Simulation summary

PBEsol predicts that Al2CuSe4 (I-42m) has a DOS near EF (about ±0.2 eV) of 0.516 states/eV per atom, a G_VRH of 19.41 GPa, a Young's modulus (Voigt–Reuss–Hill average) of 50.49 GPa, an elastic stiffness coefficient c11 of 59.00 GPa, an elastic stiffness coefficient c12 of 42.26 GPa and an elastic stiffness coefficient c13 of 28.74 GPa.

AM05 predicts that ZnNiSi (Pmmm) has a DOS near EF (about ±0.2 eV) of 0.420 states/eV per atom and an average Fermi velocity of 6.495 10⁵ m/s.

r2SCAN gives Ti6InSi (P-6m2) a DOS near EF (about ±0.2 eV) of 0.728 states/eV per atom.

r2SCAN gives PtTe3 (P4/mmm) a DOS near EF (about ±0.2 eV) of 0.468 states/eV per atom.

r2SCAN predicts that ZrAuZn4 (P6/mmm) (+1.6% biaxial strain in the (11-20) plane) has a DOS near EF (about ±0.2 eV) of 0.393 states/eV per atom, a ΔE vs. the undeformed cell of 5.394 meV atom⁻¹ and a half-trace of the in-plane stress tensor (compression negative) of 3.172 GPa.

r2SCAN gives Y3Mg2In (P4/mmm) (on the lattice of Y3Ag2In) a DOS near EF (about ±0.2 eV) of 0.911 states/eV per atom, a ħω_p (directional average) of 3.274 eV, a Drude ħω_p (ab-plane component) of 3.419 eV, an ωp ∥ c of 2.962 eV, a mean ρ0 × λ over crystal directions of 16.42 10⁻¹⁶ Ω m² and an ab-plane ρ × λ of 14.89 10⁻¹⁶ Ω m².

r2SCAN predicts that Ni7Ge (Fm-3m) (+1.2% biaxial strain in the (001) plane) has a DOS near EF (about ±0.2 eV) of 0.880 states/eV per atom, a spin polarization P close to the Fermi level of -61.74 %, a maximum atom-resolved spin moment of 0.854 μB, a ΔE vs. the undeformed cell of 2.495 meV atom⁻¹ and a half-trace of the in-plane stress tensor (compression negative) of 3.019 GPa.

r2SCAN predicts that Cu6Si2N (Fm-3m) (remark: doubtful) has a DOS near EF (about ±0.2 eV) of 0.394 states/eV per atom.

SOGGA gives InAu2Si3 (P-4m2) a DOS near EF (about ±0.2 eV) of 0.364 states/eV per atom.

PBEsol gives Hf2AlO (P63/mmc) a DOS near EF (about ±0.2 eV) of 0.540 states/eV per atom, a G_VRH of 89.07 GPa, a Young's modulus (Voigt–Reuss–Hill average) of 225.4 GPa, an elastic stiffness coefficient c11 of 274.9 GPa, an elastic stiffness coefficient c12 of 78.71 GPa and an elastic stiffness coefficient c13 of 123.9 GPa.

rev-vdW-DF2 gives Ga3AlPSb3 (R3m) a DOS near EF (about ±0.2 eV) of 0.044 states/eV per atom.

r2SCAN+D3(BJ) predicts that Pt2TiSSe5 (P3m1) has a DOS near EF (about ±0.2 eV) of 0.137 states/eV per atom.

PBEsol predicts that Al2CuZr (Cmcm) has a DOS near EF (about ±0.2 eV) of 0.716 states/eV per atom, a G_VRH of 56.09 GPa, a Young's modulus (Voigt–Reuss–Hill average) of 146.2 GPa, a Poisson's ratio νH in the Hill approximation of 0.303, a polycrystalline longitudinal elastic wave velocity vl of 6.051 km s⁻¹ and a polycrystalline transverse sound velocity of 3.217 km s⁻¹.

SCAN predicts that Ni2InSi2 (I4/mmm) (cell parameters taken from MgNi2Si2) has a DOS near EF (about ±0.2 eV) of 0.509 states/eV per atom.

WC predicts that NiCoHfSi3 (R3m) has a DOS near EF (about ±0.2 eV) of 0.348 states/eV per atom.

HSE06 predicts that Mo2IrZn (P4/mmm) has a DOS near EF (about ±0.2 eV) of 0.726 states/eV per atom and an average Fermi velocity of 4.526 10⁵ m/s.

r2SCAN gives HgPdSc4 (P4/mmm) a DOS near EF (about ±0.2 eV) of 1.343 states/eV per atom.

HSE06 gives ZnCu3Sc2Mg2 (P-4m2) (cell parameters taken from Mg2Sc2Au3Zn) a DOS near EF (about ±0.2 eV) of 0.581 states/eV per atom.

PBEsol gives Mo5Ta (C2/m) a DOS near EF (about ±0.2 eV) of 0.505 states/eV per atom, a G_VRH of 120.5 GPa, a Young's modulus (Voigt–Reuss–Hill average) of 314.5 GPa, a ħω_p (directional average) of 7.669 eV, a mean ρ0 × λ over crystal directions of 7.193 10⁻¹⁶ Ω m² and a Poisson's ratio νH in the Hill approximation of 0.305.

r2SCAN predicts that TiZrN2 (Pmma) has a DOS near EF (about ±0.2 eV) of 0.335 states/eV per atom.

WC gives NbAl5 (Amm2) a DOS near EF (about ±0.2 eV) of 0.389 states/eV per atom.

r2SCAN predicts that Nb2Ti2N3 (I4/mmm) has a DOS near EF (about ±0.2 eV) of 0.457 states/eV per atom.

PBEsol gives Cu2Ni3La (P6/mmm) a DOS near EF (about ±0.2 eV) of 0.578 states/eV per atom.

PBEsol gives Nb4N3 (R-3m) a DOS near EF (about ±0.2 eV) of 0.454 states/eV per atom, a G_VRH of 125.8 GPa, a Young's modulus (Voigt–Reuss–Hill average) of 329.3 GPa, an elastic stiffness coefficient c11 of 465.8 GPa, an elastic stiffness coefficient c12 of 149.0 GPa and an elastic stiffness coefficient c13 of 233.1 GPa.

PBEsol gives Rh2CoAl3 (P-3m1) a DOS near EF (about ±0.2 eV) of 0.367 states/eV per atom, a G_VRH of 107.6 GPa, a Young's modulus (Voigt–Reuss–Hill average) of 274.8 GPa, an elastic stiffness coefficient c11 of 358.1 GPa, an elastic stiffness coefficient c12 of 132.9 GPa and an elastic stiffness coefficient c13 of 123.1 GPa.

r2SCAN+SOC predicts that YScSi2 (Amm2) has a DOS near EF (about ±0.2 eV) of 0.501 states/eV per atom and an average Fermi velocity of 4.459 10⁵ m/s.

vdW-DF2 predicts that Rh (P6_3/mmc) (under biaxial strain of +2% in the (0001) plane) has a DOS near EF (about ±0.2 eV) of 1.988 states/eV per atom, an average Fermi velocity of 3.218 10⁵ m/s, a ΔE vs. the undeformed cell of 13.07 meV atom⁻¹ and a half-trace of the in-plane stress tensor (compression negative) of 6.612 GPa.

MS-PBEl predicts that V5Pd (Cmmm) (at 3 GPa) has a DOS near EF (about ±0.2 eV) of 0.907 states/eV per atom.

HSE06 gives PtMoTiHf (P4mm) a DOS near EF (about ±0.2 eV) of 0.487 states/eV per atom and an average Fermi velocity of 4.992 10⁵ m/s.

optB86b-vdW gives VMnIrNi (Pmmm) (remark: doubtful) a DOS near EF (about ±0.2 eV) of 0.948 states/eV per atom, an average Fermi velocity of 2.936 10⁵ m/s, a spin polarization P close to the Fermi level of -0.29 % and a maximum atom-resolved spin moment of 2.403 μB.

AM05 gives RhAlTi2 (P4/mmm) a DOS near EF (about ±0.2 eV) of 1.063 states/eV per atom and an average Fermi velocity of 3.296 10⁵ m/s.

r2SCAN gives CuIrRuW (Pmmm) a DOS near EF (about ±0.2 eV) of 0.534 states/eV per atom, an average Fermi velocity of 3.708 10⁵ m/s, a ħω_p (directional average) of 4.090 eV and a mean ρ0 × λ over crystal directions of 15.22 10⁻¹⁶ Ω m².